r2SCAN+rVV10 predicts that the reaction HCl(g) → HCl(surface, split or whole) on initially bare α-Al2O3(0001), after adsorbing 10.2 HCl per nm² (1.37 nm² cell) (remark: not checked against measurements; a rebuilt layer, which a real surface needn't reach) has a mean ΔE_rxn from zero up to this coverage of -1.28 eV and an incremental reaction energy, averaged from 7.3 per nm² up to this coverage of -0.54 eV. HSE06//r2SCAN+rVV10 predicts that the reaction OH(surface) + 1/2 Br2(g) → Br(surface) + 1/2 O2(g) + 1/2 H2(g) on HfO2(-111) in the monoclinic phase, hydroxylated, with 2.3 atop and 2.3 bridge-site OH per nm² and 0.8 OH per nm² exchanged for Br (1.31 nm² cell) (remark: not checked against measurements) has a mean ΔE_rxn from zero up to this coverage of 1.56 eV. RPBE//r2SCAN+rVV10 predicts that the reaction 1/2 F2(g) → F(surface) on F-covered Al(111) at a coverage of 14.5 F atoms/nm², starting from the clean surface (0.83 nm² cell) (remark: r2SCAN+rVV10 missed its lab check; a rebuilt layer, which a real surface needn't reach) has a mean ΔE_rxn from zero up to this coverage of -4.15 eV and an incremental reaction energy, averaged from 10.9 per nm² up to this coverage of -4.34 eV. r2SCAN+rVV10 predicts that the reaction 1/2 Cl2(g) → Cl(surface) on initially bare Si(100), with buckled dimers (p(2×2)), after adsorbing 3.4 Cl per nm² (1.18 nm² cell) (remark: this method missed its lab check on metals) has a mean ΔE_rxn from zero up to this coverage of -2.83 eV and an incremental reaction energy, averaged from 1.7 per nm² up to this coverage of -2.83 eV. (RPA+rSE)@PBEsol//r2SCAN+rVV10 gives the reaction HF(g) → HF(surface, split or whole) on 4H-SiC(0001), with one H on each top Si atom, after adsorbing 6.1 HF per nm² (0.98 nm² cell) (remark: r2SCAN+rVV10 missed its lab check on metals; a rebuilt layer, which a real surface needn't reach; on the hexagonally stacked one of this polytype's two terraces) a mean ΔE_rxn from zero up to this coverage of -0.97 eV. r2SCAN+rVV10 gives the reaction I(g) → I(surface) on I-covered Cu(110) at a coverage of 11.2 I atoms/nm², starting from the clean surface (0.72 nm² cell) (remark: this method missed its lab check; a rebuilt layer, which a real surface needn't reach) a mean ΔE_rxn from zero up to this coverage of -2.44 eV. (RPA+rSE)@PBEsol//r2SCAN+rVV10 predicts that the reaction HCl(g) → HCl(surface, split or whole) on originally bare (10-10) face of wurtzite-type ZnO after uptake of 8.9 HCl molecules per square nanometer (1.34 nm² cell) (remark: not checked against measurements; a rebuilt layer, which a real surface needn't reach) has a mean ΔE_rxn from zero up to this coverage of -1.53 eV. rev-vdW-DF2//r2SCAN+rVV10 predicts that the reaction F(g) → F(surface) on (2×1) O/Mo(110) surface (1/2 ML O in 3-fold hollows) with an additional 21.5 adsorbed F per nm² (1.12 nm² cell) (remark: r2SCAN+rVV10 missed its lab check; a rebuilt layer, which a real surface needn't reach) has a mean ΔE_rxn from zero up to this coverage of -4.51 eV. rev-vdW-DF2//r2SCAN+rVV10 gives the reaction NH2(surface) + 1/2 Br2(g) → Br(surface) + 1/2 N2(g) + H2(g) on NH2/NH3-terminated AlN(0001) (3:1, one ligand on every top Al) after NH2-to-Br exchange at 1.0 sites/nm² (1.00 nm² cell) (remark: not checked against measurements; the polar slab has an unscreened field) a mean ΔE_rxn from zero up to this coverage of -0.47 eV. RPBE//r2SCAN+rVV10 gives the reaction O(surface) + 2 HF(g) → 2 F(surface) + H2O(g) on originally bare rutile-type TiO2(110) slab with 1.7 O nm⁻² removed and 2 F added in place of each (1.15 nm² cell) (remark: not checked against measurements; a rebuilt layer, which a real surface needn't reach; sensitive to the slab's thickness) a mean ΔE_rxn from zero up to this coverage of -1.44 eV and an incremental reaction energy, averaged from 0.9 per nm² up to this coverage of -1.38 eV. r2SCAN+rVV10 predicts that the reaction Br(g) → Br(surface) on Br-covered Pt(111) at a coverage of 7.5 Br atoms/nm², starting from the clean surface (0.80 nm² cell) (remark: this method missed its lab check; a rebuilt layer, which a real surface needn't reach; r2SCAN+rVV10's magnetism here may be an artefact) has a mean ΔE_rxn from zero up to this coverage of -2.62 eV. RPBE//r2SCAN+rVV10 gives the reaction O(surface) + 2 HF(g) → 2 F(surface) + H2O(g) on restructured surface of fluorine-containing amorphous SiO2 following exchange of 2.8 oxygen atoms per nm² for 2 F apiece (1.45 nm² cell) (remark: not checked against measurements; one patch of a glass that a learned potential made) a mean ΔE_rxn from zero up to this coverage of -0.89 eV and an incremental reaction energy, averaged from 2.1 per nm² up to this coverage of -0.52 eV.